Formula & Case & Method & Remark & Energy of the initial state relative to the neutral dangling bond alone and HF in the gas [eV] & Energy of the transition state relative to the neutral dangling bond alone and HF in the gas [eV] & Energy of the final state relative to the neutral dangling bond alone and HF in the gas [eV] & Reaction energy from separated reactants to separated products [eV] \\
\hline
a C dangling bond (backed by three C, a C on a Si site of the top layer) near the interface of SiO2 on the polar faces of 4H-SiC (model 4) & 0.9 Å into the 4H-SiC from interface 1, the Si face, (0001), of 4H-SiC against SiO2, total charge 0, reaction: C• + HF → C-F + H & LC-ωPBE & one path at one site in one model; not checked against measurements & -0.03 & 2.79 & 1.54 & 1.40 \\